Calculated properties

Compound & Symmetry & Case & Theory & Remark & Result \\
\hline
amorphous indium zinc oxide with an atomic In:Zn ratio of 1:3 & - & In atom (neighbours O at 2.12, 2.16, 2.21, 2.23, 2.28 and 2.28 Å; nearest metal Zn at 3.05 Å; 3.59 Å from the defect) at an O vacancy (charge +1; the missing O was bonded to 2 In and 1 Zn; nearest metals Zn at 1.8 Å, In at 2.2 Å, In at 2.3 Å, Zn at 3.2 Å and Zn at 3.3 Å) & HSE06 on r2SCAN geometries & a learned potential made the glass; it may ionize in a larger cell; this form is never the stable one in HSE06 & site-projected s spin magnetisation (PAW sphere) 0.002 electrons; p-orbital spin population in the atom's PAW sphere 0.000 electrons; atomic d spin population ρ$_{d}$ within the PAW radius 0.000 electrons \\
amorphous SiO$_{2}$ with a surface OH density of 4.1 nm⁻² & - & etch step (*O)SiF3 + NH3(g) → *OH + SiF3(NH2)(g) (NH3 breaking the last Si-O back bond; once the site has reacted with 2 HF), surface Si with pre-reaction bonds to F of 1.56, 1.57 and 1.57 Å and to O of 1.60 Å, of which the 1.60 Å one breaks, lateral cell area 1.45 nm² & r2SCAN+rVV10 & one patch of a glass that a learned potential made; one site of one small amorphous model; the surface is metastable, as it has a lower form & E$_{HOMO}$ of the reacted slab (E$_{vac}$ = 0, any gas product removed) -8.00 eV; slab LUMO energy vs. vacuum after reaction, with any gas-phase product removed -1.54 eV; outward surface dipole change per cell from before to after the step, with any gas-phase product removed 0.16 e Å \\
bare tungsten(110) versus amorphous SiO$_{2}$, OH coverage 4.1 nm⁻² & - & initial uptake of tricarbonyl(trimethylenemethane)ruthenium after the inhibitor (dimethylamino)trimethylsilane (100 Pa; a full layer wherever it stays), under 10 Pa of precursor & transition-state theory on rev-vdW-DF2//r2SCAN+rVV10 (no better than guessing on published processes) & this method missed its lab check on sticking probabilities; first steps on ideal surfaces, not a film's selectivity; one patch of a glass that a learned potential made; the limits are for a further step that takes 1 s or no time; the reference surface relaxed to a lower form; the slab has a lower form; this approach missed its lab check on selectivity; uptake on SiO2 is rough; uptake on W(110) is rough & lower limit of log10 of the uptake-rate ratio W(110)/SiO$_{2}$ at 150 °C 22.9; lower limit of log10 of the uptake-rate ratio W(110)/SiO$_{2}$ at 250 °C 18.2; upper limit of log10(R_W(110)/R_SiO$_{2}$) for uptake at 150 °C 28.1; upper limit of log10(R_W(110)/R_SiO$_{2}$) for uptake at 250 °C 23.7 \\
amorphous In-Ga-Zn-O (In:Ga:Zn = 5:1:3) & - & O atom (bonded to 3 In; to 4 In without the defect; 3.58 Å from the defect) at an O vacancy holding one H (charge -1; as H on metal; the missing O was bonded to 3 In and 1 Zn; nearest metals In at 1.9 Å, Zn at 2.3 Å, In at 2.3 Å, In at 2.5 Å and In at 3.7 Å) & HSE06 on r2SCAN geometries & such values missed their lab check; a learned potential made the glass; it may ionize in a larger cell; metals trap two of the electrons, and in HSE06 such forms are almost never as stable as charge +1; the sign means little, as η is near 1 & NQCC C_Q for ¹⁷O 3.96 MHz \\
alpha-Al$_{2}$O$_{3}$ & No. 167 & erbium dopant on an aluminum site, charge-neutral & DFT (r2SCAN) & - & interatomic separation r(Er-O) for the 3 O atoms closest to Er 2.05 Å; Er–O stretching force constant for the 3 nearest O neighbors 15.6 eV/Å²; interatomic distance r between Er and its 4th–6th closest O atoms 2.26 Å; bond-stretching force constant k between Er and its 4th through 6th closest O atoms 3.9 eV/Å² \\
aqueous conversion of [CoCl3(OH)(H2O)2]⁻ (octahedral, singlet) to [CoCl3(OH)]⁻ (tetrahedral, quintet) & - & water gained or lost referenced to the liquid & LC-ωPBE-D3(BJ)/SMD//B3LYP-D4 with no outer waters & not checked against measurements; a closed shell was kept, though an open one is lower & ΔG° at 25 °C -57.0 kJ/mol \\
MoO$_{2}$I$_{2}$* + B* → MoO$_{2}$I* + BI* on Mo(110) & - & - & harmonic transition-state theory on rev-vdW-DF2 & this method missed its lab check on barriers; a bond is so stretched that an adsorbate may be little more than its pieces & log10 of the reverse rate coefficient in s⁻¹ per surface site at 300 °C, for unit coverages of the reacting species 8.6 \\
gas-phase ion-pair dissociation e⁻ + SiOF(OH) → SiO(OH)⁺ + F⁻ + e⁻ & - & - & PBE0-D3(BJ)//ωB97X-D3(BJ) & not checked against measurements & 0 K thermochemical threshold energy 12.14 eV \\